Computed values

Task: estimate the DFT-PBEsol result for Au3In2GaSb2 (Pmm2) (remark: doubtful: it includes the strain energy of another functional's geometry).
Answer: formation energy -0.03 eV per atom